{"formula": "bare amorphous InGaZnO4", "case": "surface Ga atom (bonded to 3 O, and to C of the adsorbate; 0.8 Å below the adsorbate-free surface's top heavy atom) beside the adsorbed product of the step AlMe2* → AlMe* + Me* (earlier: AlMe3 monomer dissociates at its bond to Me), coverage 0.86 per nm²", "xc": "r2SCAN ΔSCF on r2SCAN+rVV10 geometries", "remark": "its lab check passed, but had no case like this; one small patch, and a learned potential made the glass; the product may have lower forms", "Ga 2p3/2 binding energy shift relative to the substrate peak [eV]": 0.06, "initial-state part of BE(Ga 2p3/2) − BE(substrate Ga 2p3/2) [eV]": -0.15, "screening component of the substrate-referenced gallium 2p3/2 binding-energy shift [eV]": 0.21}
{"formula": "bare GaN(10-10)", "case": "surface Ga atom (bonded to 3 N, and to Cl of the adsorbate; 0.2 Å below the adsorbate-free surface's top heavy atom) beside reacted SiMe3Cl (split into C2H6ClSi (on Ga and N) and CH3 (on Ga)), coverage 1.01 per nm²", "xc": "PBEsol ΔSCF on r2SCAN+rVV10 geometries", "remark": "its lab check passed, but had no case like this; other products may be lower", "Ga 2p3/2 binding energy shift relative to the substrate peak [eV]": 0.42}